{"formula": "ErRb5O4", "sg": "#59", "xc": "r²SCAN+rVV10", "atomic volume [A^3/atom]": 24.4}
{"formula": "Y4BaSi5O17", "sg": "#11", "xc": "r²SCAN", "net magnetic moment μ [Bohr magnetons per atom]": 0.00}
{"formula": "ZnCd2Ba6", "sg": "#69", "xc": "r²SCAN", "atomic volume [A^3/atom]": 46.2}
{"formula": "OsRb2O2F4", "sg": "#12", "xc": "HSE", "computed bandgap [eV]": 3.15}